Computed values

With r2SCAN+U, we obtain for monoclinic Ca₂CrRuO₆ (P2₁/m, No. 11) a formation energy from the elements of -2.46 eV per atom. Calculations on BaNiSb2 (Pmma) with r2SCAN yield a formation energy from the elements of -0.57 eV per atom. With r2SCAN, we obtain for rhombohedral ScInO$_{3}$ (#148) a formation energy from the elements of -2.82 eV per atom. Calculations on hexagonal Hf$_{9}$Re$_{5}$ (#194) with r2SCAN yield a formation energy from the elements of -0.27 eV per atom. With r2SCANh, we obtain for BaSn(BO3)2 (R-3) a formation energy from the elements of -2.62 eV per atom. With r2SCAN+rVV10, we obtain for monoclinic Ag₂WBr₆ (C2/m, No. 12) a formation energy from the elements of -0.40 eV per atom. With r2SCAN, we obtain for monoclinic Li$_{7}$N$_{2}$F (#8) a formation energy from the elements of -0.92 eV per atom. With r2SCAN, we obtain for tetragonal SrLa$_{2}$O$_{4}$ (#122) a formation energy from the elements of -3.42 eV per atom. With r2SCAN, we obtain for rhombohedral LuY$_{3}$AgAu$_{3}$ (#166) (without spin polarization) a formation energy from the elements of -0.77 eV per atom. With HSE06, we obtain for monoclinic BaF$_{2}$ (#11) a formation energy from the elements of -4.00 eV per atom. In experiments on BaF2 (Fm-3m), the formation enthalpy is -286.9 kcal/mol (single crystal, 298 K). With r2SCAN+U+rVV10, we obtain for monoclinic SrCrTeO$_{6}$ (#5) a formation energy from the elements of -2.08 eV per atom. Calculations on orthorhombic CsGdBeTe$_{3}$ (#63) with r2SCAN+rVV10 yield a formation energy from the elements of -1.22 eV per atom. With r2SCAN+rVV10, we obtain for AgCuV2Se4 (I-4) a formation energy from the elements of -0.53 eV per atom. Calculations on tetragonal Pb$_{2}$BrClF$_{2}$ (#129) (without spin polarization) with r2SCAN yield a formation energy from the elements of -1.95 eV per atom. Calculations on monoclinic Rb$_{2}$AgBSe$_{4}$ (#8) with r2SCAN+rVV10 yield a formation energy from the elements of -0.61 eV per atom. Calculations on rhombohedral Ba$_{14}$Tm$_{5}$TaO$_{24}$ (#148) with HSE06 yield a formation energy from the elements of -2.98 eV per atom. Calculations on orthorhombic CsTaTe₃ (Cmc2₁, No. 36) with r2SCAN yield a formation energy from the elements of -0.77 eV per atom. With r2SCAN+U, we obtain for tetragonal BaLaNiO$_{4}$ (#107) a formation energy from the elements of -2.60 eV per atom. Calculations on monoclinic K$_{2}$Al$_{2}$O$_{3}$F$_{2}$ (#12) with r2SCAN yield a formation energy from the elements of -3.12 eV per atom. With r2SCAN+rVV10, we obtain for MnCu (P4/nmm) a formation energy from the elements of -0.01 eV per atom. With r2SCAN+U, we obtain for monoclinic Co(OH)$_{2}$ (#12) a formation energy from the elements of -1.16 eV per atom. In the lab, Co(OH)2 (phase not stated) shows a formation enthalpy of -539.7 kJ/mol (precipitated). With r2SCAN, we obtain for orthorhombic Pd$_{4}$B (#21) (without spin polarization) a formation energy from the elements of -0.17 eV per atom. Calculations on hexagonal K$_{4}$Ra$_{2}$SnAs$_{4}$ (#173) with r2SCAN+rVV10 yield a formation energy from the elements of -0.82 eV per atom. With PBE0, we obtain for CsSnF5 (P4/mmm) a formation energy from the elements of -2.78 eV per atom. Calculations on tetragonal Sr$_{2}$MnPtO$_{6}$ (#87) with PBE yield a formation energy from the elements of -1.82 eV per atom. With r2SCAN, we obtain for monoclinic EuYScZrO$_{6}$ (#4) a formation energy from the elements of -3.69 eV per atom. Calculations on triclinic Cs$_{2}$NiO$_{3}$ (#2) with r2SCAN+U yield a formation energy from the elements of -1.16 eV per atom. Calculations on cubic perovskite CsMgF$_{3}$ with r2SCAN+rVV10 yield a formation energy from the elements of -3.52 eV per atom. Calculations on cubic BaSrGaTaO$_{6}$ (#216) with r2SCAN yield a formation energy from the elements of -3.02 eV per atom. Calculations on rhombohedral NaLi$_{5}$P$_{2}$ (#166) with LAK yield a formation energy from the elements of -0.67 eV per atom. With r2SCAN+rVV10, we obtain for orthorhombic LiBaI$_{3}$ (#74) a formation energy from the elements of -1.74 eV per atom. Calculations on monoclinic VCoNi$_{3}$ (#8) with PBE yield a formation energy from the elements of -0.13 eV per atom.